Relaxed structures from a DFT study of these cases:
- H2 adsorbed on a full inhibitor layer of butylphosphonic acid (bound by BuPO3H2 + OH* → PC4H10O3* + H2O; 3.4 per nm²) on amorphous MoO3 with 4.1 OH per nm² (a model of molybdenum's native oxide)
- the reaction C4H10O3P* + H2 → BuPO3H2 + H* at a full inhibitor layer of butylphosphonic acid (bound by BuPO3H2 + OH* → PC4H10O3* + H2O; 3.4 per nm²) on amorphous MoO3 with 4.1 OH per nm² (a model of molybdenum's native oxide)

They can include metastable forms and reference structures, such as a clean host or a free molecule. Learned potentials proposed many of the starting structures, and made any amorphous part.

A slab (C20H51Mo24O85P5), relaxed in r2SCAN+rVV10 with the first 43 atoms held:
185
Lattice="13 0 0 -6.5 11.2583 0 0 0 32.5" pbc="T T F"
O -2.151 4.494 6
O -0.95 9.185 7.229
O 8.567 1.091 7.396
Mo -2.117 4.834 7.626
O -1.539 6.527 7.747
O 6.435 5.624 7.984
O 9.152 5.327 8.115
O -0.499 4.087 8.322
O 10.257 3.019 8.43
O 5.813 8.746 8.506
O 2.169 2.164 8.592
O 3.189 4.625 8.637
Mo -1.074 8.255 8.609
O 0.763 7.199 8.722
Mo 8.963 1.84 8.828
O 2.924 8.847 8.979
O 7.749 3.328 9.081
Mo 7.602 5.463 9.164
O -2.623 8.65 9.317
O 4.824 2.537 9.488
Mo 2.947 3.269 9.6
O 0.022 9.267 9.84
O 9.829 0.616 9.915
O -0.38 1.605 9.937
O 7.693 7.056 9.885
Mo 1.635 8.255 9.87
Mo -0.291 3.282 9.985
O -5.095 9.765 10.029
O 7.378 1.193 10.089
Mo 6.277 8.704 10.109
O -2.503 11.09 10.23
Mo 6.331 2.698 10.397
O 1.331 3.843 10.587
O 6.424 4.612 10.554
O -1.199 6.78 10.633
O 5.244 7.024 10.683
O 5.21 9.742 10.908
Mo -3.538 9.984 10.949
O 9.081 5.018 10.977
O -1.529 3.874 11.064
O 2.178 7.141 11.236
O 3.85 4.557 11.278
O 2.118 9.838 11.312
O 2.989 2.06 11.456
Mo 9.023 0.254 11.649
O 9.073 2.423 11.634
Mo 4.948 5.728 11.857
O -2.692 8.593 11.969
O 6.013 2.487 12.064
Mo 9.697 3.989 12.254
Mo -1.489 7.241 12.264
O 7.108 8.236 12.411
O -4.102 10.87 12.359
O 10.321 0.184 12.692
O 0.238 7.668 12.766
O 7.574 0.568 12.932
O -2.133 5.769 12.919
O 1.602 5.145 12.953
Mo 2.691 1.652 13.129
O 6.145 5.086 13.068
O 3.87 6.549 13.076
Mo 1.917 6.766 13.122
O 0.838 1.894 13.184
O 11.223 3.054 13.29
O 4.627 0.774 13.396
O 8.76 4.221 13.703
O 3.262 3.013 13.942
Mo 6.224 1.239 13.964
Mo 7.018 8.403 14.139
Mo -0.475 2.549 14.405
O -1.842 8.02 14.439
O 2.598 8.226 14.481
O 6.331 2.947 14.647
O 5.96 9.786 14.571
O 6.41 6.861 14.833
O -4.388 8.564 14.825
O 2.497 0.562 14.944
Mo 6.324 4.845 14.998
O 1.079 6.493 14.979
O 0.456 3.761 15.104
O 6.374 0.347 15.412
O 12.359 1.063 15.402
O -3.103 5.938 15.517
P 1.762 7.702 15.667
O 3.468 10.87 15.667
O 11.038 3.392 15.792
O 4.882 4.902 15.832
Mo -2.686 7.688 15.912
O 0.756 8.814 16.077
O 7.615 4.827 16.202
Mo 5.052 10.606 16.214
Mo 9.638 4.233 16.353
H -0.015 8.446 16.582
Mo 2.085 0.449 16.664
O 8.651 2.569 16.666
O -2.89 9.652 16.668
H 3.691 7.033 16.847
H 8.669 0.13 16.852
O 4.997 9.029 16.9
O -5.749 10.612 16.892
H -0.394 10.879 16.868
O -1.373 7.539 17.01
O 1.563 1.976 17.136
C 2.635 7.118 17.112
H 5.838 2.102 17.335
H 2.27 6.096 17.267
O -4.156 7.417 17.417
H 5.822 7.843 17.467
O 8.186 0.365 17.671
O -0.703 10.467 17.72
O 6.345 7.077 17.848
O 11.371 0.324 17.872
O 10.004 4.631 17.932
P -2.213 10.232 17.927
P 8.134 1.907 17.991
O 3.509 0.318 18.062
H 6.504 3.549 18.066
H -0.075 5.238 18.086
C 6.438 2.459 18.178
H -0.686 2.759 18.239
H 2.733 8.998 18.198
P 7.737 7.454 18.449
C 2.427 7.963 18.371
H 1.357 7.997 18.61
H 3.856 2.833 18.878
H -2.016 8.252 19.124
O 7.677 8.84 19.118
O 8.909 2.242 19.218
C -0.034 5.244 19.179
H 8.07 5.239 19.225
C -0.595 2.787 19.329
H 1.381 3.625 19.322
P 11.669 0.116 19.408
H 0.815 1.135 19.426
H 4.269 7.51 19.368
C -2.281 9.272 19.421
H 6.751 9.35 19.367
C 5.791 2.127 19.519
H -1.033 5.512 19.533
H 0.659 6.028 19.492
H 5.575 1.059 19.566
H 3.006 6.317 19.633
C 3.198 7.395 19.557
C 4.512 2.926 19.75
H -1.588 3.032 19.718
C 0.391 3.883 19.714
C 8.008 6.218 19.707
H -3.323 9.262 19.743
O 5.644 9.994 19.741
H 9.769 1.16 19.796
C -0.164 1.407 19.832
H 4.77 3.99 19.828
H 8.997 6.405 20.14
O 10.343 0.393 20.162
H -0.334 9.883 20.164
H 6.502 2.332 20.325
H 5.947 6.058 20.298
C -1.353 9.758 20.541
H 0.484 3.923 20.806
C 6.916 6.235 20.776
H 3.005 9.162 20.792
H -0.075 1.392 20.924
H 3.388 1.457 20.872
C 2.826 8.087 20.859
H -1.682 10.738 20.899
C 3.773 2.472 21
H 1.768 7.929 21.092
H 2.924 3.119 21.225
H 6.853 7.228 21.234
H 7.259 4.202 21.376
H -0.967 7.808 21.353
H 3.413 7.702 21.696
C -1.349 8.773 21.706
H 4.435 2.472 21.871
C 7.144 5.181 21.853
H -2.378 8.596 22.036
H 5.054 4.933 22.366
H 8.092 5.381 22.363
H 0.521 9.465 22.558
C 6.005 5.144 22.862
C -0.508 9.275 22.871
H -0.911 10.21 23.266
H 5.902 6.105 23.373
H 6.164 4.377 23.621
H -0.482 8.551 23.686

A slab (C20H53Mo24O85P5), relaxed in r2SCAN+rVV10 with the first 43 atoms held:
187
Lattice="13 0 0 -6.5 11.2583 0 0 0 32.5" pbc="T T F"
O -2.151 4.494 6
O -0.95 9.185 7.229
O 8.567 1.091 7.396
Mo -2.117 4.834 7.626
O -1.539 6.527 7.747
O 6.435 5.624 7.984
O 9.152 5.327 8.115
O -0.499 4.087 8.322
O 10.257 3.019 8.43
O 5.813 8.746 8.506
O 2.169 2.164 8.592
O 3.189 4.625 8.637
Mo -1.074 8.255 8.609
O 0.763 7.199 8.722
Mo 8.963 1.84 8.828
O 2.924 8.847 8.979
O 7.749 3.328 9.081
Mo 7.602 5.463 9.164
O -2.623 8.65 9.317
O 4.824 2.537 9.488
Mo 2.947 3.269 9.6
O 0.022 9.267 9.84
O 9.829 0.616 9.915
O -0.38 1.605 9.937
O 7.693 7.056 9.885
Mo 1.635 8.255 9.87
Mo -0.291 3.282 9.985
O -5.095 9.765 10.029
O 7.378 1.193 10.089
Mo 6.277 8.704 10.109
O -2.503 11.09 10.23
Mo 6.331 2.698 10.397
O 1.331 3.843 10.587
O 6.424 4.612 10.554
O -1.199 6.78 10.633
O 5.244 7.024 10.683
O 5.21 9.742 10.908
Mo -3.538 9.984 10.949
O 9.081 5.018 10.977
O -1.529 3.874 11.064
O 2.178 7.141 11.236
O 3.85 4.557 11.278
O 2.118 9.838 11.312
O 2.992 2.061 11.453
O 9.074 2.423 11.622
Mo 9.022 0.254 11.65
Mo 4.952 5.726 11.855
O -2.688 8.595 11.971
O 6.014 2.492 12.064
Mo 9.701 3.983 12.249
Mo -1.491 7.236 12.265
O 7.099 8.238 12.42
O -4.104 10.872 12.356
O 10.32 0.185 12.692
O 0.232 7.647 12.781
O 7.577 0.581 12.935
O 1.596 5.133 12.939
O -2.135 5.761 12.919
Mo 2.695 1.651 13.127
O 6.146 5.091 13.071
O 3.871 6.54 13.083
Mo 1.924 6.75 13.117
O 0.844 1.896 13.183
O 11.227 3.034 13.273
O 4.631 0.773 13.39
O 8.781 4.196 13.714
O 3.266 3.011 13.943
Mo 6.222 1.249 13.966
Mo 7 8.406 14.147
Mo -0.473 2.552 14.398
O 2.578 8.278 14.439
O -1.863 8.009 14.45
O 6.299 2.959 14.65
O 5.962 9.803 14.578
O 6.37 6.871 14.838
O -4.409 8.556 14.843
O 2.501 0.546 14.927
Mo 6.283 4.856 15.01
O 1.152 6.477 14.986
O 0.439 3.782 15.086
O 6.373 0.358 15.412
O -0.617 1.072 15.412
O -3.138 5.937 15.505
P 1.764 7.751 15.633
O 3.482 10.884 15.689
O 11.022 3.382 15.762
O 4.843 4.912 15.849
Mo -2.706 7.68 15.923
O 0.681 8.809 15.986
O 7.582 4.833 16.2
Mo 5.072 10.63 16.23
Mo 9.615 4.222 16.311
H -0.06 8.419 16.518
O 8.614 2.564 16.614
Mo 2.103 0.461 16.652
O -2.883 9.643 16.67
H 8.699 0.128 16.84
H 3.693 7.202 16.88
O 5.031 9.055 16.918
O -5.727 10.626 16.917
H -0.367 10.864 16.867
O -1.393 7.512 17.018
O 1.593 1.998 17.104
C 2.63 7.266 17.118
H 2.291 6.243 17.317
H 5.808 2.02 17.436
O -4.175 7.41 17.437
H 5.817 7.854 17.469
O 8.189 0.365 17.645
O -0.683 10.453 17.717
O 6.314 7.068 17.848
O 11.394 0.346 17.886
O 9.978 4.605 17.895
H 0.12 5.125 17.87
P -2.197 10.238 17.918
O 3.543 0.338 18.025
P 8.144 1.907 17.959
H 6.477 3.52 18.052
H 2.643 9.203 18.104
C 6.45 2.437 18.218
H -0.637 2.742 18.201
C 2.356 8.171 18.322
P 7.709 7.401 18.464
H 1.277 8.195 18.514
C 0.121 5.211 18.962
H 3.857 2.48 19.108
H 4.908 4.771 19.14
H 7.923 5.145 19.112
O 8.964 2.255 19.152
H 1.491 3.572 19.24
H 0.806 6.012 19.245
H -1.934 8.311 19.178
O 7.669 8.76 19.195
C -0.512 2.8 19.287
H -0.887 5.513 19.257
P 11.71 0.147 19.421
H 0.873 1.13 19.418
C -2.284 9.317 19.429
H 6.771 9.305 19.406
H 4.154 7.835 19.451
C 5.923 2.126 19.618
C 0.507 3.886 19.605
C 3.077 7.69 19.574
H 5.873 1.043 19.738
H -1.488 3.081 19.695
C 7.947 6.095 19.654
H 2.918 6.614 19.689
H -3.338 9.241 19.699
H 9.816 1.206 19.775
C -0.101 1.426 19.819
H -2.915 6.288 19.807
O 5.668 10.023 19.76
C 4.558 2.751 19.902
C 4.598 4.264 20.058
O 10.395 0.461 20.181
H -0.416 10.053 20.246
H 3.611 4.648 20.32
H 7.063 6.121 20.299
H 6.65 2.484 20.354
C 9.225 6.201 20.478
C -1.45 9.907 20.572
H 0.597 4.002 20.692
H 9.438 4.087 20.747
H 2.733 9.5 20.716
H 4.162 2.308 20.823
C 2.588 8.422 20.815
H -1.843 10.891 20.846
H -0.01 1.431 20.91
H 5.288 4.559 20.854
H 1.522 8.232 20.976
H -3.805 7.112 21.085
C 9.417 4.983 21.375
H -1.085 8.012 21.515
H -1.433 5.174 21.569
H 3.124 8.095 21.708
H 5.915 8.258 21.673
C -1.467 8.999 21.796
H 8.546 4.879 22.032
H -2.502 8.846 22.121
C -2.313 5.072 22.209
H 6.06 7.707 22.153
H 0.395 9.725 22.636
H -2.175 4.18 22.822
H -2.336 5.937 22.877
C -0.643 9.574 22.94
H -1.039 10.541 23.259
H -0.646 8.91 23.805

A slab (C20H53Mo24O85P5), relaxed in r2SCAN+rVV10 with the first 43 atoms held:
187
Lattice="13 0 0 -6.5 11.2583 0 0 0 32.5" pbc="T T F"
O -2.151 4.494 6
O -0.95 9.185 7.229
O 8.567 1.091 7.396
Mo -2.117 4.834 7.626
O -1.539 6.527 7.747
O 6.435 5.624 7.984
O 9.152 5.327 8.115
O -0.499 4.087 8.322
O 10.257 3.019 8.43
O 5.813 8.746 8.506
O 2.169 2.164 8.592
O 3.189 4.625 8.637
Mo -1.074 8.255 8.609
O 0.763 7.199 8.722
Mo 8.963 1.84 8.828
O 2.924 8.847 8.979
O 7.749 3.328 9.081
Mo 7.602 5.463 9.164
O -2.623 8.65 9.317
O 4.824 2.537 9.488
Mo 2.947 3.269 9.6
O 0.022 9.267 9.84
O 9.829 0.616 9.915
O -0.38 1.605 9.937
O 7.693 7.056 9.885
Mo 1.635 8.255 9.87
Mo -0.291 3.282 9.985
O -5.095 9.765 10.029
O 7.378 1.193 10.089
Mo 6.277 8.704 10.109
O -2.503 11.09 10.23
Mo 6.331 2.698 10.397
O 1.331 3.843 10.587
O 6.424 4.612 10.554
O -1.199 6.78 10.633
O 5.244 7.024 10.683
O 5.21 9.742 10.908
Mo -3.538 9.984 10.949
O 9.081 5.018 10.977
O -1.529 3.874 11.064
O 2.178 7.141 11.236
O 3.85 4.557 11.278
O 2.118 9.838 11.312
O 2.938 2.07 11.457
Mo 9.032 0.25 11.641
O 9.064 2.43 11.678
Mo 4.944 5.726 11.868
O -2.679 8.603 11.983
O 6.014 2.486 12.062
Mo 9.653 4.017 12.282
Mo -1.486 7.242 12.263
O -4.126 10.88 12.343
O 7.162 8.246 12.457
O 10.31 0.181 12.711
O 0.245 7.674 12.747
O 7.545 0.512 12.881
O -2.154 5.775 12.919
O 1.58 5.144 12.974
Mo 2.689 1.677 13.138
O 6.099 5.066 13.087
O 3.857 6.547 13.079
Mo 1.909 6.766 13.125
O 4.581 0.791 13.301
O 0.815 1.946 13.269
O 11.127 3.069 13.402
O 8.572 4.348 13.599
Mo 6.198 1.162 13.908
O 3.284 3.038 13.928
Mo 7.149 8.355 14.189
O -1.737 8.023 14.444
Mo -0.549 2.485 14.455
O 2.613 8.188 14.492
O 6.466 2.82 14.632
O 5.979 9.625 14.71
O -4.249 8.624 14.83
O 2.552 0.572 14.931
O 6.736 6.749 14.86
Mo 6.626 4.728 14.962
O 1.044 6.5 14.985
O 6.265 0.155 15.28
O 0.198 3.727 15.297
O 12.283 0.99 15.432
O -2.918 5.922 15.567
P 1.81 7.644 15.694
O 5.193 4.823 15.816
Mo -2.567 7.698 15.923
O 10.673 3.177 15.952
O 3.551 10.768 15.974
O 7.879 4.666 16.212
O 0.892 8.781 16.213
Mo 5.178 10.483 16.373
H 8.906 0.768 16.553
Mo 2.157 0.44 16.654
O 8.235 1.465 16.723
H 0.099 8.426 16.696
O -2.802 9.647 16.739
H -0.338 10.888 16.715
Mo 9.899 4.439 16.803
H 3.81 7.184 16.846
O -5.636 10.549 16.844
H 2.645 5.873 16.975
C 2.76 6.96 17.045
O -1.273 7.589 17.046
O 1.537 1.929 17.112
O 5.141 8.937 17.125
O -4.073 7.28 17.387
H 6.166 3.312 17.543
O -0.572 10.576 17.646
H 5.95 7.681 17.734
O -2.006 5.073 17.912
P -2.073 10.323 17.919
O 3.635 0.412 17.989
O 11.677 0.237 18.06
H 5.801 1.682 18.095
O 6.51 6.958 18.129
P 8.106 2.077 18.171
O 8.966 3.389 18.185
C 6.398 2.57 18.309
H -0.555 2.696 18.415
C 2.342 7.483 18.424
H 2.412 8.573 18.445
H 0.651 4.829 18.508
P 7.946 7.434 18.533
H 1.293 7.224 18.613
H 1.768 3.545 18.972
O -5.088 8.881 19.037
H 4.178 3.944 19.082
O 8.5 1.162 19.274
C 0.859 4.073 19.268
C -0.312 3.113 19.396
H 3.218 5.81 19.446
H 4.248 7.231 19.377
H -1.699 8.532 19.384
H 6.974 9.344 19.405
H 8.393 5.316 19.494
C 3.216 6.901 19.529
C -2.113 9.537 19.505
P 4.986 10.976 19.531
H 2.849 11.216 19.495
H 4.051 2.322 19.72
C 6.053 3.107 19.697
H -1.2 3.662 19.725
H -3.171 9.435 19.747
O 3.519 10.467 19.679
H 0.641 10.105 19.795
C 4.551 3.285 19.873
H 6.55 4.07 19.854
C 8.422 6.345 19.863
O 5.918 9.865 19.913
H 0.778 1.359 20.042
H -1.082 6.163 20.108
H -3.529 6.561 20.088
H 1.054 4.587 20.214
H 5.076 0.153 20.394
C -0.059 1.981 20.383
H 10.782 1.743 20.515
H 6.437 2.426 20.463
C 11.684 1.13 20.61
C -1.351 10.334 20.586
C 0.111 9.933 20.735
H 6.498 6.332 20.842
H -0.995 6.477 20.778
C 2.747 7.315 20.916
H 0.161 8.856 20.93
H 2.733 8.401 21.005
C 7.546 6.508 21.107
H 1.739 6.94 21.115
C 4.199 3.847 21.241
H 0.253 2.405 21.343
H 3.121 3.972 21.361
H 4.664 4.824 21.389
H 7.599 7.543 21.461
H -1.867 10.169 21.536
H 11.667 0.689 21.612
H 7.295 0.51 21.653
H 3.407 6.922 21.691
H 7.89 4.526 21.866
C 0.795 10.696 21.859
H 4.554 3.187 22.037
H 1.835 10.387 21.968
C 7.962 5.559 22.225
H 9.019 5.725 22.461
H 0.29 10.53 22.814
H 6.061 5.548 23.267
C 7.116 5.734 23.478
H 7.2 6.751 23.868
H 7.424 5.046 24.267

A slab (C20H51Mo24O85P5), relaxed in r2SCAN+rVV10 with the first 43 atoms held:
185
Lattice="13 0 0 -6.5 11.2583 0 0 0 32.5" pbc="T T F"
O -2.151 4.494 6
O -0.95 9.185 7.229
O 8.567 1.091 7.396
Mo -2.117 4.834 7.626
O -1.539 6.527 7.747
O 6.435 5.624 7.984
O 9.152 5.327 8.115
O -0.499 4.087 8.322
O 10.257 3.019 8.43
O 5.813 8.746 8.506
O 2.169 2.164 8.592
O 3.189 4.625 8.637
Mo -1.074 8.255 8.609
O 0.763 7.199 8.722
Mo 8.963 1.84 8.828
O 2.924 8.847 8.979
O 7.749 3.328 9.081
Mo 7.602 5.463 9.164
O -2.623 8.65 9.317
O 4.824 2.537 9.488
Mo 2.947 3.269 9.6
O 0.022 9.267 9.84
O 9.829 0.616 9.915
O -0.38 1.605 9.937
O 7.693 7.056 9.885
Mo 1.635 8.255 9.87
Mo -0.291 3.282 9.985
O -5.095 9.765 10.029
O 7.378 1.193 10.089
Mo 6.277 8.704 10.109
O -2.503 11.09 10.23
Mo 6.331 2.698 10.397
O 1.331 3.843 10.587
O 6.424 4.612 10.554
O -1.199 6.78 10.633
O 5.244 7.024 10.683
O 5.21 9.742 10.908
Mo -3.538 9.984 10.949
O 9.081 5.018 10.977
O -1.529 3.874 11.064
O 2.178 7.141 11.236
O 3.85 4.557 11.278
O 2.118 9.838 11.312
O 2.991 2.059 11.452
O 9.076 2.423 11.621
Mo 9.022 0.254 11.651
Mo 4.952 5.726 11.855
O -2.688 8.596 11.971
O 6.015 2.493 12.065
Mo 9.702 3.983 12.249
Mo -1.491 7.236 12.265
O 7.098 8.237 12.423
O -4.104 10.873 12.355
O 10.321 0.184 12.693
O 0.231 7.646 12.783
O 7.579 0.581 12.936
O 1.593 5.131 12.938
O -2.135 5.762 12.92
Mo 2.696 1.651 13.126
O 6.146 5.093 13.072
O 3.87 6.538 13.084
Mo 1.924 6.748 13.117
O 0.844 1.895 13.185
O 11.229 3.035 13.273
O 4.633 0.773 13.388
O 8.783 4.198 13.715
O 3.265 3.009 13.946
Mo 6.223 1.25 13.965
Mo 6.998 8.406 14.151
Mo -0.473 2.554 14.399
O 2.576 8.285 14.434
O -1.866 8.012 14.452
O 6.297 2.96 14.649
O 5.962 9.805 14.579
O 6.364 6.872 14.841
O -4.413 8.555 14.849
O 2.506 0.542 14.924
Mo 6.279 4.857 15.012
O 1.161 6.475 14.987
O 0.44 3.784 15.087
O 6.373 0.359 15.412
O -0.619 1.074 15.414
O -3.142 5.941 15.507
P 1.767 7.756 15.63
O 3.484 10.876 15.697
O 11.023 3.387 15.762
O 4.84 4.911 15.852
Mo -2.708 7.683 15.925
O 0.678 8.807 15.983
O 7.579 4.834 16.2
Mo 5.077 10.631 16.235
Mo 9.614 4.224 16.309
H -0.062 8.412 16.514
Mo 2.112 0.46 16.65
O 8.614 2.565 16.611
O -2.881 9.647 16.673
H 8.707 0.128 16.842
H 3.7 7.22 16.873
O 5.043 9.056 16.923
O -5.723 10.631 16.917
H -0.362 10.863 16.867
O -1.393 7.514 17.018
O 1.606 2 17.097
C 2.638 7.277 17.113
H 2.306 6.253 17.313
H 5.809 2.015 17.439
O -4.171 7.415 17.447
H 5.824 7.853 17.479
O 8.192 0.366 17.644
O -0.678 10.452 17.716
H 0.144 5.118 17.841
O 11.397 0.347 17.889
O 9.973 4.606 17.895
O 6.321 7.069 17.861
P -2.192 10.241 17.919
O 3.55 0.341 18.026
P 8.146 1.908 17.958
H 6.478 3.52 18.044
H 2.644 9.215 18.097
C 6.453 2.438 18.216
H -0.622 2.739 18.187
C 2.362 8.182 18.317
P 7.715 7.408 18.475
H 1.283 8.201 18.512
C 0.136 5.211 18.931
O 8.967 2.258 19.149
H 3.859 2.47 19.11
H 4.9 4.767 19.109
H 7.917 5.153 19.133
H 1.505 3.573 19.224
H -0.874 5.512 19.217
H 0.818 6.015 19.215
H -1.923 8.315 19.183
O 7.672 8.766 19.205
C -0.499 2.803 19.272
P 11.719 0.153 19.423
H 0.884 1.132 19.413
H 4.165 7.852 19.438
C -2.277 9.32 19.431
H 6.772 9.313 19.419
C 5.928 2.135 19.62
C 0.521 3.891 19.585
C 3.09 7.706 19.567
H -1.475 3.087 19.678
C 7.958 6.105 19.669
H 2.932 6.63 19.685
H -3.331 9.242 19.701
H 5.883 1.054 19.75
H 9.825 1.214 19.776
C -0.09 1.432 19.813
H -2.901 6.287 19.787
O 5.674 10.029 19.766
C 4.56 2.756 19.899
C 4.591 4.272 20.033
O 10.406 0.474 20.186
H -0.412 10.069 20.245
H 3.6 4.652 20.287
H 7.085 6.143 20.328
H 6.654 2.504 20.352
C 9.251 6.202 20.473
C -1.445 9.917 20.572
H 0.608 4.014 20.671
H 9.467 4.088 20.73
H 2.745 9.519 20.703
H 4.169 2.324 20.827
H 5.277 4.581 20.827
C 2.609 8.441 20.809
H -1.844 10.899 20.846
H 0.002 1.444 20.904
H 1.546 8.244 20.983
H -3.763 7.112 21.082
C 9.454 4.981 21.362
H -1.395 5.183 21.53
H -1.064 8.026 21.518
H 3.157 8.123 21.698
C -1.453 9.012 21.799
H 8.591 4.874 22.031
H -2.486 8.851 22.126
C -2.266 5.068 22.181
H 0.405 9.755 22.631
H -2.114 4.169 22.781
H -2.285 5.925 22.86
C -0.63 9.595 22.938
H -1.035 10.558 23.258
H -0.624 8.931 23.804

A slab (C16H42Mo24O82P4), relaxed in r2SCAN+rVV10 with the first 43 atoms held:
168
Lattice="13 0 0 -6.5 11.2583 0 0 0 32.5" pbc="T T F"
O -2.151 4.494 6
O -0.95 9.185 7.229
O 8.567 1.091 7.396
Mo -2.117 4.834 7.626
O -1.539 6.527 7.747
O 6.435 5.624 7.984
O 9.152 5.327 8.115
O -0.499 4.087 8.322
O 10.257 3.019 8.43
O 5.813 8.746 8.506
O 2.169 2.164 8.592
O 3.189 4.625 8.637
Mo -1.074 8.255 8.609
O 0.763 7.199 8.722
Mo 8.963 1.84 8.828
O 2.924 8.847 8.979
O 7.749 3.328 9.081
Mo 7.602 5.463 9.164
O -2.623 8.65 9.317
O 4.824 2.537 9.488
Mo 2.947 3.269 9.6
O 0.022 9.267 9.84
O 9.829 0.616 9.915
O -0.38 1.605 9.937
O 7.693 7.056 9.885
Mo 1.635 8.255 9.87
Mo -0.291 3.282 9.985
O -5.095 9.765 10.029
O 7.378 1.193 10.089
Mo 6.277 8.704 10.109
O -2.503 11.09 10.23
Mo 6.331 2.698 10.397
O 1.331 3.843 10.587
O 6.424 4.612 10.554
O -1.199 6.78 10.633
O 5.244 7.024 10.683
O 5.21 9.742 10.908
Mo -3.538 9.984 10.949
O 9.081 5.018 10.977
O -1.529 3.874 11.064
O 2.178 7.141 11.236
O 3.85 4.557 11.278
O 2.118 9.838 11.312
O 2.992 2.056 11.453
Mo 9.021 0.254 11.647
O 9.061 2.431 11.634
Mo 4.948 5.728 11.856
O -2.674 8.604 11.989
O 6.001 2.483 12.061
Mo 9.7 3.99 12.251
Mo -1.487 7.233 12.266
O 7.159 8.194 12.423
O -4.105 10.878 12.352
O 10.323 0.192 12.686
O 0.233 7.659 12.777
O 7.567 0.58 12.903
O 1.59 5.135 12.949
O -2.123 5.754 12.921
Mo 2.693 1.671 13.134
O 6.14 5.095 13.068
O 3.866 6.544 13.083
Mo 1.919 6.754 13.121
O 0.849 1.96 13.189
O 11.21 3.018 13.276
O 4.625 0.76 13.422
O 8.795 4.243 13.718
O 3.294 3.033 13.923
Mo 6.226 1.253 13.951
Mo 7.054 8.365 14.149
Mo -0.506 2.536 14.409
O -1.844 7.923 14.504
O 2.574 8.252 14.458
O 6.015 9.769 14.537
O 6.262 2.962 14.623
O 2.463 0.599 14.934
O 6.386 6.853 14.859
O -4.369 8.509 14.876
Mo 6.229 4.852 15.013
O 1.118 6.474 14.983
O 0.321 3.797 15.147
O 6.457 0.373 15.393
O -0.558 1.01 15.375
O 3.523 10.809 15.529
P 1.75 7.727 15.648
O -3.149 5.897 15.681
O 10.92 3.176 15.797
O 4.779 4.922 15.836
H 8.521 2.746 15.879
Mo -2.671 7.648 15.993
O 0.693 8.799 16.027
Mo 5.069 10.592 16.137
O 7.513 4.743 16.208
Mo 9.521 4.089 16.269
H -0.055 8.404 16.551
O -2.753 9.669 16.643
Mo 2.067 0.501 16.664
H -0.315 11.012 16.764
H 3.679 7.125 16.875
O 5.021 9.033 16.88
O -5.688 10.59 16.944
C 2.618 7.197 17.119
O -1.349 7.505 17.083
O 1.481 2 17.155
H 2.265 6.174 17.292
O -4.144 7.521 17.534
H 5.852 7.939 17.525
O -0.598 10.66 17.665
O 11.344 0.362 17.791
O 3.57 0.417 17.95
O 9.53 3.998 17.947
H -0.155 5.183 17.897
P -2.101 10.353 17.855
O 6.35 7.174 17.963
H -0.816 2.778 18.191
H 2.704 9.094 18.165
C 2.37 8.07 18.351
H 1.292 8.128 18.543
H 7.188 4.612 18.577
P 7.747 7.497 18.562
C -0.18 5.266 18.987
H 7.048 2.195 19.2
H -1.809 8.472 19.213
P 11.59 0.154 19.314
C -0.731 2.837 19.279
H 1.242 3.676 19.294
H -1.202 5.537 19.268
H 0.474 6.09 19.279
O 7.698 8.861 19.308
H 4.153 7.596 19.449
C -2.155 9.492 19.408
H 9.662 1.116 19.502
H 0.691 1.211 19.467
H 6.794 9.337 19.46
C 0.24 3.954 19.636
C 7.168 4.951 19.614
C 3.072 7.515 19.586
H -1.727 3.095 19.657
H 9.105 5.916 19.67
H 2.845 6.447 19.68
H -3.204 9.436 19.706
O 5.531 10.057 19.736
C -0.311 1.471 19.822
H 6.128 5.213 19.83
C 8.052 6.194 19.767
O 10.171 0.451 19.984
H -0.258 10.223 20.144
C 6.882 2.515 20.233
H 5.804 2.638 20.362
H 8.699 3.662 20.38
C 7.624 3.815 20.522
C -1.295 10.166 20.484
H -1.63 11.197 20.638
H 0.294 4.066 20.725
H 7.919 6.639 20.757
C 2.65 8.251 20.849
H 2.871 9.317 20.769
H -0.281 1.458 20.916
H 7.207 1.709 20.895
H 1.575 8.138 21.023
H 7.488 4.101 21.571
H -1.033 8.372 21.633
H 3.172 7.869 21.728
C -1.355 9.405 21.803
H -2.394 9.351 22.147
H 0.561 10.09 22.547
C -0.482 10.051 22.87
H -0.806 11.075 23.071
H -0.522 9.498 23.809
